Relaxed structures from a DFT study of O on C's site next to a vacancy of C in C (Fd-3m)

They can include metastable forms and reference structures, such as a clean host or a free molecule. Learned potentials proposed many of the starting structures, and made any amorphous part.

A periodic cell (C214O, net moment 2 μB), relaxed in HSE06:
215
Lattice="0 0 10.6793 0 -10.6793 0 10.6793 0 0" pbc="T T T"
C 0.439 -10.242 0.44
C 4.005 -10.239 0.443
C 7.563 -10.234 0.444
C 2.214 -8.48 0.434
C 5.782 -8.459 0.445
C 9.333 -8.463 0.442
C 0.432 -6.688 0.436
C 3.97 -6.746 0.446
C 7.559 -6.674 0.446
C 9.344 -4.897 0.441
C 0.45 -3.115 0.435
C 7.565 -3.115 0.446
C 2.225 -1.334 0.443
C 5.793 -1.327 0.446
C 9.341 -1.334 0.442
C 5.771 -4.893 0.461
C 4.007 -3.103 0.452
O 3.014 -6.041 1.23
C 3.113 -9.356 1.332
C 10.226 -9.354 1.331
C 6.674 -9.345 1.335
C 1.314 -7.602 1.323
C 4.89 -7.579 1.341
C 8.451 -7.565 1.333
C 6.67 -5.783 1.338
C 10.236 -5.789 1.324
C 8.456 -4.006 1.333
C 3.12 -2.217 1.333
C 6.688 -2.212 1.337
C 10.229 -2.219 1.331
C 1.334 -0.447 1.332
C 4.898 -0.443 1.335
C 8.455 -0.443 1.334
C 4.91 -3.981 1.352
C 1.287 -3.934 1.359
C 2.224 -10.24 2.224
C 5.788 -10.235 2.226
C 9.342 -10.237 2.223
C 0.433 -8.471 2.219
C 4.008 -8.47 2.227
C 7.563 -8.452 2.225
C 2.226 -6.746 2.185
C 5.779 -6.668 2.226
C 9.346 -6.674 2.22
C 0.472 -4.901 2.187
C 7.567 -4.893 2.226
C 2.239 -3.121 2.206
C 5.808 -3.089 2.227
C 9.349 -3.116 2.22
C 0.446 -1.336 2.222
C 4.008 -1.33 2.226
C 7.573 -1.329 2.225
C 4.157 -4.738 2.372
C 1.333 -9.35 3.112
C 4.898 -9.349 3.117
C 8.455 -9.343 3.113
C 3.122 -7.578 3.108
C 6.672 -7.561 3.115
C 10.236 -7.567 3.107
C 1.37 -5.784 3.071
C 4.913 -5.764 3.131
C 8.457 -5.785 3.113
C 3.134 -3.985 3.123
C 6.686 -3.998 3.12
C 10.242 -4.006 3.107
C 1.339 -2.222 3.113
C 4.902 -2.212 3.12
C 8.461 -2.224 3.115
C 3.117 -0.444 3.116
C 6.68 -0.442 3.116
C 10.235 -0.446 3.113
C 0.445 -10.237 4.003
C 4.007 -10.235 4.007
C 7.567 -10.232 4.005
C 2.226 -8.459 4.001
C 5.785 -8.453 4.005
C 9.346 -8.454 4.002
C 0.46 -6.676 3.983
C 4.006 -6.667 3.998
C 7.567 -6.673 4.006
C 2.242 -4.895 3.987
C 5.808 -4.891 4.027
C 9.352 -4.896 3.998
C 0.452 -3.118 3.998
C 4.008 -3.09 4.025
C 7.573 -3.112 4.007
C 2.228 -1.333 4.006
C 5.79 -1.329 4.008
C 9.348 -1.336 4.003
C 3.116 -9.344 4.893
C 6.676 -9.342 4.895
C 10.234 -9.345 4.891
C 1.339 -7.564 4.886
C 4.895 -7.56 4.892
C 8.456 -7.564 4.892
C 3.118 -5.783 4.889
C 6.686 -5.781 4.906
C 10.244 -5.785 4.882
C 1.342 -4.008 4.885
C 4.9 -3.998 4.904
C 8.462 -4.004 4.895
C 3.119 -2.214 4.905
C 6.678 -2.223 4.897
C 10.238 -2.227 4.892
C 1.335 -0.446 4.893
C 4.897 -0.442 4.898
C 8.456 -0.445 4.894
C 2.225 -10.234 5.781
C 5.786 -10.231 5.786
C 9.345 -10.235 5.782
C 0.445 -8.454 5.778
C 4.005 -8.451 5.783
C 7.564 -8.453 5.784
C 2.226 -6.673 5.78
C 5.785 -6.672 5.787
C 9.348 -6.675 5.778
C 0.45 -4.896 5.778
C 4.006 -4.893 5.786
C 7.571 -4.894 5.789
C 2.228 -3.116 5.783
C 5.788 -3.112 5.791
C 9.349 -3.115 5.783
C 0.446 -1.337 5.782
C 4.006 -1.329 5.791
C 7.567 -1.334 5.785
C 1.333 -9.346 6.668
C 4.894 -9.342 6.674
C 8.453 -9.345 6.672
C 3.113 -7.562 6.673
C 6.672 -7.564 6.675
C 10.233 -7.565 6.668
C 1.335 -5.785 6.672
C 4.892 -5.783 6.679
C 8.454 -5.784 6.673
C 3.114 -4.006 6.677
C 6.676 -4.004 6.679
C 10.237 -4.007 6.672
C 1.335 -2.228 6.673
C 4.896 -2.223 6.679
C 8.456 -2.226 6.674
C 3.115 -0.441 6.672
C 6.675 -0.444 6.675
C 10.234 -0.447 6.671
C 0.443 -10.236 7.559
C 4.004 -10.235 7.561
C 7.563 -10.234 7.563
C 2.222 -8.458 7.557
C 5.782 -8.452 7.565
C 9.341 -8.455 7.561
C 0.441 -6.677 7.559
C 3.998 -6.671 7.571
C 7.558 -6.675 7.566
C 2.222 -4.895 7.569
C 5.781 -4.894 7.57
C 9.34 -4.896 7.56
C 0.447 -3.119 7.566
C 4.003 -3.115 7.568
C 7.565 -3.115 7.566
C 2.224 -1.332 7.558
C 5.785 -1.334 7.566
C 9.345 -1.336 7.563
C 3.111 -9.352 8.446
C 10.23 -9.348 8.449
C 1.328 -7.575 8.445
C 10.22 -5.787 8.442
C 3.114 -2.214 8.447
C 1.332 -0.447 8.448
C 6.671 -9.343 8.453
C 4.886 -7.565 8.457
C 8.447 -7.566 8.452
C 3.102 -5.782 8.467
C 6.663 -5.784 8.463
C 1.337 -4.01 8.461
C 4.893 -4.004 8.461
C 8.451 -4.006 8.454
C 6.675 -2.225 8.456
C 10.234 -2.228 8.453
C 4.895 -0.443 8.453
C 8.453 -0.447 8.452
C 2.221 -10.241 9.337
C 5.785 -10.235 9.343
C 9.34 -10.236 9.341
C 0.438 -8.463 9.339
C 3.998 -8.469 9.333
C 7.558 -8.454 9.343
C 9.336 -6.678 9.34
C 0.438 -4.903 9.345
C 7.558 -4.895 9.347
C 5.783 -3.114 9.349
C 9.344 -3.117 9.343
C 0.443 -1.336 9.34
C 4.006 -1.332 9.343
C 7.564 -1.335 9.344
C 2.214 -6.676 9.351
C 5.764 -6.675 9.359
C 3.976 -4.893 9.374
C 2.225 -3.109 9.351
C 1.327 -9.358 10.226
C 4.892 -9.349 10.231
C 8.447 -9.347 10.232
C 3.103 -7.599 10.216
C 6.666 -7.564 10.238
C 10.215 -7.582 10.229
C 1.23 -5.87 10.16
C 8.449 -5.786 10.233
C 6.667 -4.007 10.239
C 10.233 -4.009 10.231
C 3.173 -3.904 10.188
C 1.334 -2.219 10.23
C 4.906 -2.211 10.238
C 8.453 -2.227 10.233
C 3.114 -0.446 10.231
C 6.677 -0.442 10.233
C 10.23 -0.448 10.23
C 4.855 -5.782 10.269

A periodic cell (C214O, charge -1, net moment 3 μB), relaxed in HSE06:
215
Lattice="0 0 10.6793 0 -10.6793 0 10.6793 0 0" pbc="T T T"
C 4.002 -10.234 0.443
C 2.222 -8.454 0.439
C 0.439 -6.682 0.442
C 4 -6.671 0.445
C 2.223 -4.896 0.443
C 5.781 -4.89 0.445
C 9.344 -4.892 0.443
C 0.443 -3.108 0.441
C 4.006 -3.112 0.443
C 7.564 -3.111 0.439
C 2.218 -1.333 0.441
C 5.792 -1.328 0.442
C 0.489 -10.197 0.504
C 7.554 -10.218 0.468
C 5.774 -8.449 0.451
C 9.329 -8.444 0.468
C 7.559 -6.664 0.451
C 9.308 -1.378 0.504
C 10.235 -9.354 1.331
C 3.111 -9.345 1.333
C 1.33 -7.567 1.333
C 4.888 -7.561 1.337
C 3.111 -5.783 1.334
C 6.671 -5.777 1.337
C 10.232 -5.784 1.334
C 1.332 -4.002 1.33
C 4.894 -4.001 1.334
C 8.456 -4 1.333
C 3.112 -2.222 1.33
C 6.677 -2.22 1.333
C 10.228 -2.217 1.331
C 1.327 -0.438 1.331
C 4.894 -0.442 1.334
C 8.464 -0.445 1.331
C 6.653 -9.343 1.359
C 8.453 -7.543 1.359
C 2.23 -10.239 2.23
C 5.772 -10.231 2.237
C 9.345 -10.234 2.222
C 3.999 -8.453 2.226
C 0.438 -8.449 2.23
C 7.559 -8.448 2.236
C 2.221 -6.675 2.223
C 5.781 -6.671 2.226
C 9.341 -6.661 2.237
C 0.444 -4.895 2.222
C 4.003 -4.892 2.224
C 7.563 -4.889 2.226
C 2.224 -3.114 2.221
C 5.785 -3.111 2.223
C 9.349 -3.12 2.23
C 0.444 -1.334 2.22
C 4.005 -1.334 2.222
C 7.56 -1.327 2.23
C 1.334 -9.344 3.113
C 4.887 -9.343 3.12
C 8.454 -9.344 3.115
C 3.111 -7.564 3.114
C 6.67 -7.56 3.12
C 10.234 -7.558 3.119
C 1.334 -5.784 3.113
C 4.892 -5.782 3.115
C 8.453 -5.776 3.12
C 3.114 -4.003 3.113
C 6.674 -4.001 3.114
C 10.233 -4.009 3.116
C 1.334 -2.224 3.11
C 4.895 -2.223 3.113
C 8.454 -2.224 3.113
C 3.119 -0.444 3.116
C 6.669 -0.444 3.119
C 10.235 -0.445 3.109
C 0.446 -10.235 4
C 4.005 -10.234 4.008
C 7.562 -10.233 4.004
C 2.224 -8.455 4.004
C 5.78 -8.452 4.007
C 9.343 -8.452 4.004
C 0.444 -6.673 4.006
C 4.003 -6.674 4.005
C 7.562 -6.67 4.007
C 2.225 -4.895 4.003
C 5.784 -4.892 4.005
C 9.344 -4.895 4.008
C 0.447 -3.118 4
C 4.005 -3.114 4.003
C 7.565 -3.114 4.004
C 2.228 -1.337 4
C 5.783 -1.334 4.006
C 9.346 -1.336 4
C 3.116 -9.345 4.893
C 6.672 -9.342 4.893
C 10.236 -9.345 4.888
C 1.335 -7.564 4.893
C 4.892 -7.563 4.897
C 8.453 -7.562 4.893
C 3.114 -5.785 4.895
C 6.673 -5.782 4.897
C 10.234 -5.786 4.895
C 1.336 -4.007 4.893
C 4.895 -4.004 4.895
C 8.455 -4.006 4.893
C 3.117 -2.226 4.893
C 6.675 -2.225 4.893
C 10.237 -2.229 4.887
C 1.339 -0.447 4.887
C 4.896 -0.444 4.895
C 8.455 -0.446 4.888
C 2.232 -10.237 5.777
C 5.785 -10.233 5.784
C 9.347 -10.236 5.773
C 0.447 -8.456 5.779
C 4.004 -8.455 5.787
C 7.562 -8.451 5.779
C 2.224 -6.676 5.785
C 5.783 -6.673 5.787
C 9.343 -6.674 5.784
C 0.445 -4.899 5.783
C 4.005 -4.895 5.785
C 7.565 -4.894 5.787
C 2.228 -3.117 5.782
C 5.787 -3.114 5.785
C 9.347 -3.121 5.777
C 0.452 -1.341 5.771
C 4.01 -1.335 5.783
C 7.567 -1.336 5.779
C 1.344 -9.351 6.661
C 4.896 -9.344 6.677
C 8.452 -9.341 6.658
C 3.113 -7.566 6.676
C 6.674 -7.564 6.676
C 10.233 -7.565 6.669
C 1.335 -5.789 6.675
C 4.894 -5.784 6.676
C 8.454 -5.785 6.677
C 3.116 -4.006 6.674
C 6.677 -4.002 6.676
C 10.237 -4.012 6.669
C 1.339 -2.229 6.669
C 4.899 -2.224 6.675
C 8.461 -2.234 6.661
C 10.244 -0.455 6.651
C 3.122 -0.447 6.669
C 6.676 -0.443 6.669
C 0.463 -10.247 7.533
C 7.567 -10.229 7.549
C 9.339 -8.457 7.549
C 9.357 -1.353 7.533
C 4.006 -10.235 7.565
C 2.222 -8.461 7.563
C 5.787 -8.454 7.568
C 0.441 -6.681 7.565
C 4.003 -6.676 7.565
C 7.564 -6.677 7.568
C 2.225 -4.898 7.564
C 5.786 -4.892 7.565
C 9.345 -4.896 7.565
C 0.446 -3.125 7.555
C 4.009 -3.114 7.564
C 7.572 -3.112 7.563
C 2.235 -1.336 7.555
C 5.791 -1.331 7.565
C 10.23 -9.381 8.384
C 8.491 -0.44 8.384
C 3.11 -9.349 8.457
C 6.68 -9.343 8.461
C 1.319 -7.584 8.454
C 4.892 -7.563 8.457
C 8.453 -7.57 8.461
C 3.111 -5.789 8.454
C 6.673 -5.782 8.457
C 10.233 -5.788 8.456
C 1.337 -4.009 8.453
C 4.899 -4.001 8.454
C 8.459 -4 8.457
C 3.119 -2.227 8.453
C 6.695 -2.208 8.454
C 10.247 -2.223 8.455
C 1.333 -0.457 8.455
C 4.898 -0.443 8.456
O 9.425 -10.315 9.081
C 2.216 -10.241 9.345
C 5.789 -10.231 9.346
C 0.413 -8.495 9.348
C 4.001 -8.455 9.345
C 2.216 -6.684 9.345
C 5.773 -6.662 9.348
C 9.341 -6.679 9.346
C 0.444 -4.896 9.344
C 4.004 -4.894 9.346
C 7.565 -4.891 9.345
C 2.235 -3.124 9.346
C 5.794 -3.105 9.345
C 9.352 -3.106 9.345
C 0.514 -1.404 9.286
C 4.007 -1.334 9.344
C 7.606 -1.303 9.348
C 7.548 -8.438 9.367
C 1.314 -9.369 10.241
C 4.892 -9.342 10.236
C 3.111 -7.565 10.235
C 10.218 -7.58 10.235
C 6.651 -7.541 10.237
C 1.33 -5.789 10.233
C 4.888 -5.778 10.235
C 8.453 -5.782 10.236
C 3.118 -4.008 10.232
C 6.675 -4.001 10.235
C 10.236 -4 10.233
C 1.334 -2.224 10.223
C 4.9 -2.219 10.233
C 8.479 -2.204 10.241
C 3.11 -0.446 10.233
C 6.69 -0.429 10.235
C 8.306 -9.196 10.393

A periodic cell (C214O, charge -1, net moment 3 μB), relaxed in HSE06:
215
Lattice="0 0 10.6793 0 -10.6793 0 10.6793 0 0" pbc="T T T"
C 4.01 -10.231 0.446
C 5.79 -8.454 0.444
C 0.455 -6.663 0.446
C 4.01 -6.67 0.447
C 7.569 -6.68 0.443
C 2.227 -4.888 0.445
C 5.788 -4.893 0.445
C 9.345 -4.891 0.444
C 0.445 -3.107 0.441
C 4.004 -3.115 0.444
C 7.568 -3.106 0.439
C 2.231 -1.331 0.447
C 5.78 -1.338 0.438
C 9.341 -1.292 0.413
C 7.506 -10.27 0.489
C 0.477 -10.22 0.463
C 2.239 -8.446 0.452
C 9.404 -8.384 0.514
C 3.123 -9.34 1.34
C 6.679 -9.35 1.328
C 10.234 -9.33 1.333
C 1.341 -7.559 1.339
C 4.9 -7.564 1.334
C 8.466 -7.564 1.334
C 3.117 -5.781 1.336
C 6.68 -5.786 1.332
C 10.236 -5.779 1.337
C 1.335 -3.998 1.335
C 4.897 -4.003 1.334
C 8.456 -3.998 1.33
C 3.117 -2.223 1.335
C 6.677 -2.221 1.33
C 10.235 -2.203 1.319
C 1.349 -0.437 1.344
C 4.897 -0.444 1.334
C 8.448 -0.419 1.314
C 2.233 -10.23 2.232
C 5.78 -10.228 2.23
C 9.345 -10.226 2.216
C 0.455 -8.452 2.235
C 4.01 -8.451 2.228
C 7.569 -8.455 2.218
C 2.228 -6.67 2.228
C 5.789 -6.674 2.224
C 9.343 -6.663 2.235
C 0.446 -4.889 2.225
C 4.007 -4.893 2.225
C 7.567 -4.892 2.223
C 2.225 -3.111 2.224
C 5.787 -3.113 2.221
C 9.344 -3.104 2.216
C 0.447 -1.326 2.222
C 4.006 -1.333 2.224
C 7.571 -1.334 2.222
C 1.341 -9.34 3.122
C 4.894 -9.344 3.119
C 8.456 -9.342 3.11
C 3.117 -7.562 3.117
C 6.68 -7.566 3.112
C 10.236 -7.561 3.119
C 1.336 -5.782 3.116
C 4.897 -5.784 3.114
C 8.457 -5.78 3.119
C 3.115 -4.003 3.114
C 6.676 -4.004 3.111
C 10.235 -3.999 3.111
C 1.334 -2.221 3.113
C 4.896 -2.224 3.111
C 8.454 -2.223 3.111
C 3.117 -0.443 3.116
C 6.677 -0.442 3.111
C 10.232 -0.439 3.11
C 0.445 -10.232 4.006
C 4.002 -10.233 4.005
C 7.567 -10.233 4.002
C 2.227 -8.453 4.01
C 5.788 -8.454 4.005
C 9.345 -8.454 4.007
C 0.446 -6.673 4.009
C 4.007 -6.673 4.005
C 7.567 -6.675 4.006
C 2.225 -4.893 4.005
C 5.786 -4.895 4.003
C 9.344 -4.894 4.004
C 0.445 -3.112 4.003
C 4.005 -3.114 4.003
C 7.565 -3.117 4
C 2.223 -1.333 4.004
C 5.784 -1.335 3.999
C 9.345 -1.333 4.001
C 3.115 -9.343 4.896
C 6.676 -9.346 4.894
C 10.233 -9.345 4.899
C 1.335 -7.563 4.9
C 4.897 -7.564 4.895
C 8.456 -7.568 4.9
C 3.115 -5.784 4.895
C 6.676 -5.787 4.894
C 10.235 -5.787 4.899
C 1.334 -4.004 4.894
C 4.895 -4.005 4.893
C 8.454 -4.01 4.888
C 3.113 -2.225 4.892
C 6.673 -2.227 4.888
C 10.233 -2.225 4.892
C 1.333 -0.444 4.896
C 4.89 -0.445 4.887
C 8.454 -0.445 4.892
C 2.226 -10.234 5.785
C 5.773 -10.236 5.772
C 9.343 -10.236 5.789
C 0.445 -8.457 5.792
C 4.004 -8.454 5.783
C 7.568 -8.459 5.792
C 2.225 -6.674 5.787
C 5.787 -6.677 5.785
C 9.344 -6.682 5.794
C 0.445 -4.895 5.786
C 4.005 -4.895 5.784
C 7.565 -4.898 5.781
C 2.223 -3.115 5.783
C 5.784 -3.117 5.781
C 9.341 -3.125 5.773
C 0.442 -1.334 5.787
C 4.003 -1.336 5.78
C 7.559 -1.339 5.774
C 8.455 -9.359 6.69
C 1.341 -9.344 6.676
C 4.891 -9.344 6.669
C 3.117 -7.563 6.675
C 6.677 -7.568 6.677
C 10.235 -7.579 6.695
C 1.334 -5.785 6.677
C 4.896 -5.787 6.674
C 8.454 -5.787 6.675
C 3.113 -4.006 6.673
C 6.673 -4.01 6.671
C 10.233 -4.006 6.673
C 1.334 -2.224 6.674
C 4.89 -2.228 6.67
C 8.452 -2.246 6.652
C 3.117 -0.445 6.672
C 6.651 -0.445 6.653
C 10.228 -0.445 6.681
C 9.322 -1.35 7.548
C 0.461 -10.238 7.568
C 4.006 -10.234 7.563
C 7.542 -10.249 7.554
C 2.231 -8.451 7.567
C 5.78 -8.46 7.56
C 9.341 -8.485 7.606
C 0.447 -6.676 7.572
C 4.006 -6.674 7.565
C 7.571 -6.676 7.564
C 2.223 -4.894 7.565
C 5.784 -4.899 7.563
C 9.345 -4.897 7.565
C 0.442 -3.111 7.564
C 4.003 -3.118 7.562
C 7.559 -3.124 7.559
C 2.231 -1.336 7.562
C 5.774 -1.339 7.559
C 8.296 -0.592 8.306
C 3.122 -9.342 8.455
C 6.679 -9.343 8.464
C 10.305 -9.347 8.491
C 1.349 -7.554 8.461
C 4.897 -7.564 8.455
C 8.448 -7.584 8.479
C 3.117 -5.782 8.455
C 6.677 -5.787 8.456
C 10.232 -5.788 8.459
C 1.333 -4.002 8.454
C 4.89 -4.011 8.453
C 8.454 -4.006 8.453
C 3.117 -2.226 8.453
C 6.651 -2.245 8.453
C 10.228 -2.218 8.453
C 1.352 -0.446 8.452
C 4.895 -0.444 8.454
C 2.237 -10.231 9.347
C 5.788 -10.233 9.345
C 4.01 -8.452 9.346
C 7.506 -8.409 9.308
C 2.233 -6.666 9.347
C 5.78 -6.668 9.349
C 0.445 -4.892 9.345
C 4.002 -4.893 9.344
C 7.567 -4.896 9.345
C 2.226 -3.113 9.344
C 5.773 -3.126 9.341
C 9.343 -3.109 9.341
C 0.461 -1.331 9.339
C 4.006 -1.335 9.344
C 7.542 -1.344 9.329
O 9.608 -10.152 9.425
C 0.477 -8.435 9.357
C 9.345 -6.682 9.352
C 1.359 -9.333 10.244
C 4.901 -9.342 10.235
C 3.123 -7.559 10.237
C 6.679 -7.571 10.228
C 10.234 -7.565 10.247
C 1.341 -5.776 10.237
C 4.894 -5.779 10.234
C 8.456 -5.788 10.236
C 3.115 -4.002 10.234
C 6.676 -4.004 10.232
C 10.233 -3.999 10.233
C 1.341 -2.222 10.233
C 4.891 -2.229 10.234
C 8.455 -2.208 10.218
C 3.122 -0.443 10.236
C 6.679 -0.434 10.235
C 10.305 -0.407 10.23
